Computed values

## NiCu₃In₂ [P-3m1, no. 164], biaxially strained by +2.4% in the (10-10) plane
MACE-MPA-0 (machine-learned potential) results
remark: without LO-TO splitting
highest optical phonon frequency at Γ: 182 cm^-1

## BaMg₂SbBi [P3m1, no. 156]
PBEsol results
average electron effective mass: 0.31 m_e

## Ag₃Ga [Pm-3m, no. 221], biaxially strained by +1.6% in the (111) plane
HSE06 results
lowest q = 0 optical phonon frequency ν_opt (minus sign if imaginary): 76.77 cm^-1

## TiPt₂Cu [I4/mmm, no. 139]
HISS results
theoretical band-gap energy: 0.00 eV